Computed values

* ZnGa2GeN4 [Pmn21]: BSE on r2SCAN linear dichroism of the N K edge 0.93 Mb, depth of the N K edge's first peak under the conduction band by the Bethe-Salpeter equation -2.0 eV
* ZnAlON [Pmc21]: BSE on r2SCAN linear dichroism of the N K edge 1.38 Mb, depth of the N K edge's first peak under the conduction band by the Bethe-Salpeter equation -1.5 eV
* CuC2NH5I [C2/c]: BSE on r2SCAN linear dichroism of the N K edge 5.28 Mb, depth of the N K edge's first peak under the conduction band by the Bethe-Salpeter equation -1.3 eV
* Zn(N3)2 [P21/c]: BSE on r2SCAN linear dichroism of the N K edge 6.84 Mb, depth of the N K edge's first peak under the conduction band by the Bethe-Salpeter equation 3.1 eV
* BaHf4N6 [Cmcm]: BSE on r2SCAN linear dichroism of the N K edge 0.56 Mb, depth of the N K edge's first peak under the conduction band by the Bethe-Salpeter equation -2.5 eV
* CsPN2 [Cmce]: BSE on r2SCAN linear dichroism of the N K edge 2.09 Mb, depth of the N K edge's first peak under the conduction band by the Bethe-Salpeter equation -0.2 eV
* Dy2(CN2)3 [C2/m]: BSE on r2SCAN linear dichroism of the N K edge 4.62 Mb, depth of the N K edge's first peak under the conduction band by the Bethe-Salpeter equation 0.8 eV
* CdSiN2 [Pna21]: BSE on r2SCAN linear dichroism of the N K edge 1.50 Mb, depth of the N K edge's first peak under the conduction band by the Bethe-Salpeter equation -1.4 eV
* Ca4TiN4 [P-1]: BSE on r2SCAN linear dichroism of the N K edge 2.04 Mb, depth of the N K edge's first peak under the conduction band by the Bethe-Salpeter equation -0.3 eV
* wurtsalt ZnZrN2 [P3m1]: BSE on r2SCAN linear dichroism of the N K edge 2.00 Mb, depth of the N K edge's first peak under the conduction band by the Bethe-Salpeter equation 0.5 eV
* nitrate of potash-III: BSE on r2SCAN linear dichroism of the N K edge 21.59 Mb, depth of the N K edge's first peak under the conduction band by the Bethe-Salpeter equation 7.2 eV
* elemental nitrogen [R-3c]: BSE on r2SCAN linear dichroism of the N K edge 0.66 Mb, depth of the N K edge's first peak under the conduction band by the Bethe-Salpeter equation 9.9 eV
* Hf3O3N2 [Cmcm]: BSE on r2SCAN linear dichroism of the N K edge 2.01 Mb, depth of the N K edge's first peak under the conduction band by the Bethe-Salpeter equation 0.4 eV
* zirconium nitride iodide [R-3m]: BSE on r2SCAN linear dichroism of the N K edge 1.29 Mb, depth of the N K edge's first peak under the conduction band by the Bethe-Salpeter equation -0.9 eV
* alpha-lithium boronitride: BSE on r2SCAN linear dichroism of the N K edge 4.64 Mb, depth of the N K edge's first peak under the conduction band by the Bethe-Salpeter equation 1.2 eV
* lithium nitrate [R-3c]: BSE on r2SCAN linear dichroism of the N K edge 21.49 Mb, depth of the N K edge's first peak under the conduction band by the Bethe-Salpeter equation 6.6 eV
* Th3P2N2 [R-3m]: BSE on r2SCAN linear dichroism of the N K edge 0.67 Mb, depth of the N K edge's first peak under the conduction band by the Bethe-Salpeter equation -1.1 eV
* LaZn2PN4 [I-42m]: BSE on r2SCAN linear dichroism of the N K edge 1.27 Mb, depth of the N K edge's first peak under the conduction band by the Bethe-Salpeter equation -0.2 eV
* K2Zn(NH2)4 [P-1]: BSE on r2SCAN linear dichroism of the N K edge 5.44 Mb, depth of the N K edge's first peak under the conduction band by the Bethe-Salpeter equation 1.8 eV